low-cristobalite SiO2 (101) facet terminated by single silanols at 4.9/nm², N atom (in C6H20Hf2N3O3; bonded to 2 C and Hf; one of 3 alike) of the adsorbed product of the step Hf-O-H* + Hf(NMe2)4 → Hf-O-Hf(NMe2)3* + HNMe2 (earlier: HfCl4 binds at O-H and loses Cl as HCl, then H2O replaces the grafted group's Cl with OH, releasing HCl (three times)), θ = 0.61 nm⁻² by PBEsol ΔSCF on r²SCAN+rVV10 geometries (remark: not checked against measurements; the product may have lower forms) -> core-level N 1s binding-energy shift (relative to N bonded to 2 C and Hf in gaseous Hf(NMe2)4) -0.04 eV
hydroxylated (001) surface of anatase TiO2 with 4.7 terminal OH groups per nm², N atom (in C8H25HfN4; bonded to 2 C and Hf; one of 2 alike) of reacted Hf(NMe2)4 (turned into C8H25HfN4 (with H from the slab, on O and Ti)), θ = 0.78 nm⁻² by r²SCAN ΔSCF on r²SCAN+rVV10 geometries (remark: not checked against measurements; the real surface's full reconstruction is left out; other products may be lower) -> core-level N 1s binding-energy shift (relative to N bonded to 2 C and Hf in gaseous Hf(NMe2)4) 0.01 eV, initial-state part of the N 1s shift (relative to N bonded to 2 C and Hf in gaseous Hf(NMe2)4) 1.05 eV, final-state (screening) part of the N 1s shift (relative to N bonded to 2 C and Hf in gaseous Hf(NMe2)4) -1.04 eV
Al0.25Ga0.75N/Si3N4 heterostructure formed on the polar surfaces of Al0.25Ga0.75N, N atom (bonded to 1 Al at 1.89 Å and 3 Ga at 1.95 to 1.96 Å; 5.9 Å into the Al0.25Ga0.75N from the interface at the N face (000-1) of Al0.25Ga0.75N) in a stack by PBEsol ΔSCF on HSE06 geometries (remark: atoms' shifts narrowly missed their lab check; one small model of the interface) -> core-level N 1s binding-energy shift (relative to the mean line inside the Al0.25Ga0.75N) -0.01 eV, initial-state part of the N 1s shift (relative to the mean line inside the Al0.25Ga0.75N) -0.01 eV, final-state (screening) part of the N 1s shift (relative to the mean line inside the Al0.25Ga0.75N) 0.00 eV
bare amorphous InGaZnO4, N atom (bonded to 2 C and Si) of intact adsorbed SiH(NMe2)3, coverage 0.86 per nm² by PBEsol ΔSCF on r²SCAN+rVV10 geometries (remark: not checked against measurements; one small patch, and a learned potential made the glass; at best metastable, as a reacted form is lower; a bond of the surface opens) -> core-level N 1s binding-energy shift (relative to N bonded to 2 C and Si in gaseous SiH(NMe2)3) 0.33 eV
Si(100)-2×1 surface saturated with H–Si–Si–OH dimers, all oriented the same way within a row, N atom (in C8H25N4Zr; bonded to H, 2 C and Zr; donating an H bond to O) of reacted Zr(NMe2)4 (turned into C8H25N4Zr (with H from the slab, on O)), θ = 0.85 nm⁻² by r²SCAN ΔSCF on r²SCAN+rVV10 geometries (remark: not checked against measurements; other products may be lower) -> core-level N 1s binding-energy shift (relative to N bonded to 2 C and Zr in gaseous Zr(NMe2)4) 1.45 eV, initial-state part of the N 1s shift (relative to N bonded to 2 C and Zr in gaseous Zr(NMe2)4) 1.86 eV, final-state (screening) part of the N 1s shift (relative to N bonded to 2 C and Zr in gaseous Zr(NMe2)4) -0.41 eV
wurtzite AlN (space group P63mc), Ga on Al's site, charge 0, atom: N with 3 Al at 1.88 to 1.89 Å and 1 Ga at 1.94 Å, 1.9 Å from the defect by r²SCAN ΔSCF (remark: such values missed their lab check) -> core-level N 1s binding-energy shift (relative to the perfect crystal) 0.05 eV, initial-state part of the N 1s shift (relative to the perfect crystal) 0.18 eV, final-state (screening) part of the N 1s shift (relative to the perfect crystal) -0.13 eV
GaAs, Si–N complex (Si_As–N_As), charge -1, atom: N with 4 Ga at 2.05 to 2.10 Å, part of the defect by HSE06 ΔSCF on r²SCAN geometries (remark: such values missed their lab check; one k-point can split like atoms by about 0.3 eV) -> core-level N 1s binding-energy shift (relative to N on As's site at charge 0) -0.28 eV
amorphous Al2O3 with 7.2 F per nm², N atom (bonded to H and 2 C, and to Al of the surface) of intact adsorbed HNMe2, coverage 0.90 per nm² by HSE06 ΔSCF on r²SCAN+rVV10 geometries (remark: not checked against measurements; one small patch, and a learned potential made the glass; the surface is metastable, as it has a lower form) -> core-level N 1s binding-energy shift (relative to N bonded to H and 2 C in gaseous HNMe2) 2.45 eV
β-Si3N4(0001) with 6.0 NH2 and 6.0 NH per nm², N atom (in C4H12HfN2; bonded to 2 C and Hf; one of 2 alike) of the adsorbed product of the step N-H* + N-Hf(NMe2)3* → (N)2Hf(NMe2)2* + HNMe2 (earlier: Hf(NMe2)4 binds at N-H and loses NMe2 as HNMe2), coverage 0.67 per nm² by PBEsol ΔSCF on r²SCAN+rVV10 geometries (remark: not checked against measurements; the product may have lower forms) -> core-level N 1s binding-energy shift (relative to N bonded to 2 C and Hf in gaseous Hf(NMe2)4) -1.33 eV
a-Al2O3 between two TiN(001) contacts (5.2 extra O/nm²), N atom (bonded to 6 Ti at 1.97 to 2.55 Å; 2.2 Å from the defect's centre; 1.9 Å into the electrode from the electrode's outer plane) at interstitial O (3.2 Å into the electrode from the electrode's outer plane) in a stack by r²SCAN ΔSCF (remark: atoms' shifts narrowly missed their lab check; one small model of the interface; the stack has a lower, rebuilt form) -> core-level N 1s binding-energy shift (relative to the same atom without the defect) -0.71 eV
O(2×2)/Ru(0001) surface with hcp-site O at 1/4 ML coverage, N atom (bonded to N and C, and to Ru of the surface) of intact adsorbed benzotriazole, θ = 0.99 nm⁻² by RPBE ΔSCF on r²SCAN+rVV10 geometries (remark: not checked against measurements) -> core-level N 1s binding-energy shift (relative to N bonded to N and C in gaseous benzotriazole, after adding the adsorbate-free surface's work function) -0.97 eV
(100)-oriented Si0.5Ge0.5 in the 2×1 dimer reconstruction with one chemisorbed H at every dimer atom, N atom (in C6H18HfN3; bonded to 2 C and Hf; one of 3 alike) of the adsorbed product of the step Si-H* + Hf(NMe2)4 → Si-Hf(NMe2)3* + HNMe2, θ = 0.82 nm⁻² by HSE06 ΔSCF on r²SCAN+rVV10 geometries (remark: not checked against measurements; one random arrangement of the alloy; the product may have lower forms) -> core-level N 1s binding-energy shift (relative to N bonded to 2 C and Hf in gaseous Hf(NMe2)4) -0.14 eV
Ir(111) with a quarter monolayer of O adsorbed at fcc hollows in a (2×2) pattern, N atom (in C5H4N; bonded to 2 C, and to Ir of the surface) of reacted pyridine (split into C5H4N (on Ir and O) and H (on Ir)), θ = 0.98 nm⁻² by PBEsol ΔSCF on r²SCAN+rVV10 geometries (remark: not checked against measurements; other products may be lower) -> core-level N 1s binding-energy shift (relative to N bonded to 2 C in gaseous pyridine, after adding the adsorbate-free surface's work function) 0.05 eV
bare RuAl(110), N atom (bonded to 2 C and Ta; one of 3 alike) of intact adsorbed Ta(NMe2)5, coverage 1.00 per nm² by r²SCAN ΔSCF on r²SCAN+rVV10 geometries (remark: not checked against measurements; at best metastable, as a reacted form is lower) -> core-level N 1s binding-energy shift (relative to N bonded to 2 C and Ta in gaseous Ta(NMe2)5, 1.45, 1.45 and 2.04 Å from its heavy neighbours, after adding the adsorbate-free surface's work function) -0.20 eV, initial-state part of the N 1s shift (relative to N bonded to 2 C and Ta in gaseous Ta(NMe2)5, 1.45, 1.45 and 2.04 Å from its heavy neighbours, after adding the adsorbate-free surface's work function) 1.92 eV, final-state (screening) part of the N 1s shift (relative to N bonded to 2 C and Ta in gaseous Ta(NMe2)5, 1.45, 1.45 and 2.04 Å from its heavy neighbours, after adding the adsorbate-free surface's work function) -2.12 eV
sinoite (Si2N2O), vacant O site, charge +2, atom: N with 3 Si at 1.64 to 1.77 Å, 2.7 Å from the defect by HSE06 ΔSCF on r²SCAN geometries (remark: such values missed their lab check) -> core-level N 1s binding-energy shift (relative to the perfect crystal) 2.05 eV
bare monoclinic ZrO2(-111), N atom (in C3H8N; bonded to 2 C, and to Zr of the surface) of the adsorbed product of the step Hf(NEtMe)4 → Hf(NEtMe)3* + NEtMe*, coverage 0.75 per nm² by HSE06 ΔSCF on r²SCAN+rVV10 geometries (remark: not checked against measurements; the product may have lower forms) -> core-level N 1s binding-energy shift (relative to N bonded to 2 C and Hf in gaseous Hf(NEtMe)4) -0.91 eV